First-principles data

r2SCAN meta-GGA predicts that Au₂Hf₃Zr in P4mm, #99 has a ΔHf of -0.5 eV atom⁻¹.
r2SCAN meta-GGA predicts that As₂CaNi₅ in Immm, #71 has a ΔHf of -0.4 eV atom⁻¹.
r2SCAN meta-GGA predicts that AsBaMn₂N₂ in P1̄, #2 has a ΔHf of -0.6 eV atom⁻¹.
r2SCAN+rVV10 predicts that C₁₇H₁₁LaO₁₁ in P1̄, #2 has a ΔHf of -0.7 eV atom⁻¹.
r2SCAN+rVV10 predicts that K₂S₃V in P1̄, #2 has a ΔHf of -1.4 eV atom⁻¹.
r2SCAN meta-GGA predicts that B₂Ir₅Mg₂Zn in P4/mbm, #127 has a ΔHf of -0.5 eV atom⁻¹.
r2SCAN meta-GGA predicts that Nb₁₂Rh₃Ta in Pmmm, #47 has a ΔHf of -0.2 eV atom⁻¹.
r2SCAN meta-GGA gives Ga₁₀O₁₉Si₂ in Cmc2₁, #36 a ΔHf of -2.2 eV atom⁻¹.
r2SCAN+rVV10 gives Rb2BaSrBr6 in P21/c a ΔHf of -2.3 eV atom⁻¹.
r2SCAN+rVV10 predicts that C₁₆H₁₈OS in P1̄, #2 has a ΔHf of -0.1 eV atom⁻¹.
r2SCAN+rVV10 predicts that Br₆PbRbTm in P312, #149 has a ΔHf of -1.7 eV atom⁻¹.
r2SCAN meta-GGA predicts that CGeTaTi in P6̄m2, #187 has a ΔHf of -0.7 eV atom⁻¹.